Calculated properties

According to HSE06 ΔSCF on r2SCAN+rVV10 geometries, an N atom (in C6H20AlN3; bonded to 2 C and Al) of reacted Al(NMe2)3 (turned into C6H20AlN3 (with H2 from the slab, on O)) on α-SiO2(0001) (quartz) with 9.7 geminal Si–OH groups per nm² (θ = 0.70 nm⁻²) (remark: not checked against measurements; other products may be lower) has a N 1s core-electron binding energy shift (ΔCEBE) from N bonded to 2 C and Al in an isolated Al(NMe2)3 molecule of 0.45 eV.
At the DD-r2SCAN level, substitutional Nb on the Hf site next to substitutional Ca on the Hf site in monoclinic hafnium oxide (space group #14) (energetically preferred configuration in each charge state) (remark: not checked against measurements) shows an ε(−2/−1) − Ev of 4.68 eV, a shift per unit pressure of the (-1/-2) defect level measured from the valence band edge, ET − EV of 24 meV/GPa and a pressure dependence of the (-1/-2) level depth below EC, d(EC − ET)/dP of -17 meV/GPa.